Simulation summary

Within r2SCAN, Ti₄CuZn in P4/mmm is found to have an average QTAIM charge of Cu of -1.22 e and an average QTAIM charge of Zn of -1.11 e.

Within r2SCAN, ZrV₆Sn₆ in P6/mmm is found to have an average QTAIM charge of Zr of 1.37 e, an average QTAIM charge of V of 0.55 e and an average QTAIM charge of Sn of -0.78 e.